{"formula": "In2GaP3", "sg": "C2/m", "xc": "GGA-PBEsol", "mean distance from the P site to its 8 nearest neighbours [Å]": 2.929}